DFT results

TaWV2S8 (space group P-6m2), neutral S-on-vanadium antisite, 36 atoms per supercell, pure elements as reference by optPBE-vdW (remark: doubtful: it includes the strain energy of another functional's geometry) => formation energy 4.91 eV